First-principles data

Formula, Space group, Method, Remark, ΔHf [eV per atom]
Al3Ga3Sb4As2, "P3m1, no. 156", MS2, doubtful: it includes the strain energy of another functional's geometry, -0.26
Au2MgSrGe2, "P-3m1, no. 164", PBEsol+SOC, doubtful: it includes the strain energy of another functional's geometry, -0.56
ordered ZnSnAs0.5Sb1.5, "C2, no. 5", r2SCAN+D3(BJ)+SOC, -, -0.11
KAgRbIrH6, F-43m, HSE06, -, -0.14
In3S2, "R-3m, no. 166", HSE06, -, -0.41
InCuZr, "P6_3mc, no. 186", mBEEF, -, -0.35
HgK2SiSe4, "I-42m, no. 121", PBEsol, -, -0.76
Ga4Au2YCa, "Amm2, no. 38", LDA, doubtful: it includes the strain energy of another functional's geometry, -0.71
Sn2Cu5, "P4/mmm, no. 123", r2SCAN, -, 0.13
SnVO2, "R-3m, no. 166", HSE06, -, -1.92
SnGe3, Cm, optB88-vdW, doubtful: it includes the strain energy of another functional's geometry, 0.04
CuNa2PS4, "I-42m, no. 121", PET-OMat-S (machine-learned potential), -, -0.60
Ca4AsS2Cl, I4/mmm, MACE-MPA-0 (machine-learned potential), -, -1.93
cobaltite (CoAsS), -, PET-OMat-S+D3(BJ) (machine-learned potential), -, -0.59
Zr2P2S, I4/mmm, PET-MAD-S 1.6 (machine-learned potential), -, -1.13
NbZn, P21/m, AM05, -, -0.04